First-principles data

formula; space group; method; ε1 at 633 nm; Im(ε) at 633 nm
Ca2ScRh4As3; P-4m2, #115; DFT (r2SCAN); 4.2; 17
Ta2NiPd6; P42/mnm; DFT (r2SCAN); 7.2; 27
BaAg3Ga; Fmm2; DFT (r2SCAN); -10; 16
In2SbTe; P4/mmm, #123; r²SCAN+rVV10; 9.3; 31